First-principles data

Crystal	System	Method	Remark	Result
gas-phase protolysis MoO2Br2 + HN(CH3)2 → MoO2(N(CH3)2)Br + HBr	-	CCSD(T)//ωB97X-D3(BJ)	the same calculation in ωB97M-V missed its lab check on activation energies; its basis overbinds saddles with such heavy atoms, so the barrier is probably too low	activation enthalpy at 298 K (from separated reactants, singlet path) 34.8 kJ/mol
gas-phase reaction Si(NCO)4 + NH3 → Si(NCO)3(NH2) + HNCO	-	PBE0-D3(BJ)	not checked against measurements; the barrier from the reactants' complex may be much higher	activation enthalpy at 298 K (one step, from separated reactants) 93.8 kJ/mol; activation entropy at 298 K and 1 bar (one step, from separated reactants) -169 J/(mol K)
the gas-phase reaction B(iPr)Cl2 → BHCl2 + propene	-	r2SCAN-D4//PBE0-D3(BJ)	the same calculation in ωB97M-V missed its lab check	activation enthalpy at 298 K (one step) 162.8 kJ/mol
the gas-phase silylation Ni(tmeda)Cl2 + Si2H6 → Ni(tmeda)(SiH3)Cl + SiH3Cl	tmeda: tetramethylethylenediamine	PBE0-D3(BJ)//ωB97X-D3(BJ)	not checked against measurements	activation enthalpy at 298 K (from separated reactants, triplet path) 102.1 kJ/mol
the gas-phase oxygen transfer MoOF4 + CO → MoF4 + CO2	-	PBE0-D3(BJ)//ωB97X-D3(BJ)	the same calculation in ωB97M-V missed its lab check on activation energies	activation enthalpy at 298 K (from separated reactants, triplet path) 286.8 kJ/mol
the gas-phase ligand exchange SiF4 + SiH2Cl2 → SiClF3 + SiH2ClF	-	r2SCAN-D4//ωB97X-D3(BJ)	not checked against measurements	activation enthalpy at 298 K (from separated reactants, singlet path) 146.4 kJ/mol
homogeneous gas reaction in which NbF5 and Si2H6 swap ligands to yield NbHF4 and SiH3SiH2F	-	ωB97M-V//ωB97X-D3(BJ)	not checked against measurements	activation enthalpy at 298 K (from separated reactants, singlet path) 70.1 kJ/mol
gas-phase reaction WF6 + HOSiH2OSiH2OH → W(OSiH2OSiH2OH)F5 + HF	second reactant: a molecular model of a pair of neighbouring silanols; surface modeled: silica	ωB97M-V//ωB97X-D3(BJ)	not checked against measurements; a proton relay through the neighboring OH wasn't searched, and can be far lower	activation enthalpy at 298 K (from separated reactants, singlet path) 48.4 kJ/mol
gas-phase reaction W(NtBu)2(OiPr)2 → W(NtBu)2H(OiPr) + Me2CO	-	ωB97M(2)//PBE0-D3(BJ)	not checked against measurements	activation enthalpy at 298 K (one step) 149.4 kJ/mol
gas-phase reaction SiMe3(nBu) → SiHMe3 + C4H8	C4H8: 1-butene	ωB97M(2)//PBE0-D3(BJ)	not checked against measurements	activation enthalpy at 298 K (one step) 364.3 kJ/mol
gas-phase reaction In(acac)3 + HF → InF(acac)2 + Hacac	acac: acetylacetonato	ωB97M(2)//PBE0-D3(BJ)	not checked against measurements; the saddle lies below the separated products; the barrier from the reactants' complex may be much higher	activation enthalpy at 298 K (one step, from separated reactants) 15.4 kJ/mol
gas-phase reaction SbI3 + NH3 → SbI2(NH2) + HI	-	r2SCAN-D4//ωB97M-V	not checked against measurements; the saddle lies below the separated products; the barrier from the reactants' complex may be much higher	activation enthalpy at 298 K (one step, from separated reactants) 61.3 kJ/mol
gas-phase reaction Si(NHtBu)4 → Si(NH2)(NHtBu)3 + Me2C=CH2	-	ωB97M-V//PBE0-D3(BJ)	not checked against measurements	activation enthalpy at 298 K (one step) 277.2 kJ/mol; Gibbs energy of activation at 298 K and 1 bar (one step) 278 kJ/mol; Gibbs energy of activation at 500 K and 1 bar (one step) 279 kJ/mol; Gibbs energy of activation at 700 K and 1 bar (one step) 280 kJ/mol
the gas-phase reaction HF + Si(NH2)(OSiH3)3 → NH3 + SiF(OSiH3)3	second reactant: a molecular model of an amino group on oxide; surface modeled: silicon oxynitride	r2SCAN-D4//ωB97X-D3(BJ)	not checked against measurements	activation enthalpy at 298 K (from separated reactants, singlet path) -3.0 kJ/mol
gas-phase ligand substitution of NbBr5 with SiH3N(CH3)2, giving Nb(N(CH3)2)Br4 and releasing SiH3Br	-	r2SCAN-D4//ωB97X-D3(BJ)	not checked against measurements	activation enthalpy at 298 K (from separated reactants, singlet path) 34.5 kJ/mol
abstraction reaction RhCl3 + H → RhCl2 + HCl in the gas phase	-	PW6B95-D3(BJ)//ωB97X-D3(BJ)	the same calculation in ωB97M-V missed its lab check on activation energies; a ground state's spin is unsure	activation enthalpy at 298 K (from separated reactants, doublet path) -202.6 kJ/mol
the gas-phase reaction La(NEt2)3 + NH3 → La(NH2)(NEt2)2 + HNEt2	-	r2SCAN-D4//PBE0-D3(BJ)	not checked against measurements; the saddle lies below the separated products; the reactants first form a complex; the barrier from the reactants' complex may be much higher	activation enthalpy at 298 K (one step, from separated reactants) -43.5 kJ/mol
gas-phase protolysis CoCp2 + CH3OH → Co(CH3O)Cp + CpH	-	ωB97M-V//ωB97X-D3(BJ)	this method missed its lab check on activation energies	activation enthalpy at 298 K (from separated reactants, doublet path) 99.3 kJ/mol
gas-phase reaction MoOCl4 + NH3 → MoOCl3(NH2) + HCl	-	r2SCAN-D4//ωB97M-V	not checked against measurements; the barrier from the reactants' complex may be much higher	activation enthalpy at 298 K (one step, from separated reactants) 52.7 kJ/mol
gas-phase reaction Ga(OMe)3 + NH3 → Ga(NH2)(OMe)2 + MeOH	-	ωB97M-V//PBE0-D3(BJ)	not checked against measurements; the saddle lies below the separated products; the reactants first form a complex; the barrier from the reactants' complex may be much higher	activation enthalpy at 298 K (one step, from separated reactants) -25.1 kJ/mol; Gibbs energy of activation at 298 K and 1 bar (one step, from separated reactants) 21 kJ/mol; Gibbs energy of activation at 500 K and 1 bar (one step, from separated reactants) 52 kJ/mol; Gibbs energy of activation at 700 K and 1 bar (one step, from separated reactants) 82 kJ/mol
gas-phase reaction AlH2(CH3CH(CH3)O) → AlH3 + CH3C(CH3)O	-	optB88-vdW//PBE0-D3(BJ)	the same calculation in ωB97M-V missed its lab check on main-group barriers; the saddle lies below the separated products	activation enthalpy at 298 K (one step) 113.0 kJ/mol
gas-phase reaction GaCl2(NHiPr) → GaHCl2 + HN=CMe2	-	r2SCAN-D4//PBE0-D3(BJ)	not checked against measurements	activation enthalpy at 298 K (one step) 129.3 kJ/mol
gas-phase reaction BiH2(OtBu) → BiH2(OH) + Me2C=CH2	-	r2SCAN-D4//PBE0-D3(BJ)	not checked against measurements	activation enthalpy at 298 K (one step) 208.7 kJ/mol
the gas-phase reaction WCl5 + HOSiH2OSiH2OH → W(OSiH2OSiH2OH)Cl4 + HCl	second reactant: a molecular model of a pair of neighbouring silanols; surface modeled: silica	r2SCAN-D4//ωB97X-D3(BJ)	not checked against measurements; a proton relay through the neighboring OH wasn't searched, and can be far lower; strong spin-orbit coupling is left out	activation enthalpy at 298 K (from separated reactants, doublet path) -26.1 kJ/mol
the gas-phase reaction BH2I → BH + HI	-	ωB97M-V//PBE0-D3(BJ)	not checked against measurements; the saddle lies below the separated products	activation enthalpy at 298 K (one step) 402.6 kJ/mol; Gibbs energy of activation at 298 K and 1 bar (one step) 394 kJ/mol; Gibbs energy of activation at 500 K and 1 bar (one step) 388 kJ/mol; Gibbs energy of activation at 700 K and 1 bar (one step) 382 kJ/mol
gas-phase proton-transfer reaction SiH(CH3)3 + HCOOH → Si(CH3)3(OCHO) + H2	-	ωB97M-V//ωB97X-D3(BJ)	this method missed its lab check on activation energies	activation enthalpy at 298 K (from separated reactants, singlet path) 112.4 kJ/mol
the gas-phase reaction BHF2 → BF + HF	-	PBE0-D3(BJ)	the same calculation in ωB97M-V missed its lab check on main-group barriers	activation enthalpy at 298 K (one step) 418.6 kJ/mol; activation entropy at 298 K and 1 bar (one step) 15 J/(mol K)
gas-phase reaction RhO2 → Rh + O2	-	RPBE//PBE0-D3(BJ)	the same calculation in ωB97M-V missed its lab check on main-group barriers; the saddle lies below the separated products	activation enthalpy at 298 K (one step) 324.2 kJ/mol
gas-phase reaction IrCl(CO)2 + NH3 → Ir(NH2)(CO)2 + HCl	-	ωB97M(2)//PBE0-D3(BJ)	not checked against measurements; the saddle lies below the separated products; a lower saddle may have been missed; the barrier from the reactants' complex may be much higher	activation enthalpy at 298 K (one step, from separated reactants) 48.5 kJ/mol
gas-phase reaction Al(EtCp) → Al(CH3) + cyclo[C(CH2)CHCHCHCH]	-	RPBE//PBE0-D3(BJ)	the same calculation in ωB97M-V missed its lab check on main-group barriers	activation enthalpy at 298 K (one step) 222.9 kJ/mol
gas-phase reaction CH3CH2I → C2H4 + HI	-	rev-vdW-DF2//PBE0-D3(BJ)	the same calculation in ωB97M-V missed its lab check on main-group barriers	activation enthalpy at 298 K (one step) 186.6 kJ/mol
the gas-phase reaction SiCl3CH3 → SiCl2CH2 + HCl	-	rev-vdW-DF2//PBE0-D3(BJ)	the same calculation in ωB97M-V missed its lab check on main-group barriers; the saddle lies below the separated products	activation enthalpy at 298 K (one step) 305.6 kJ/mol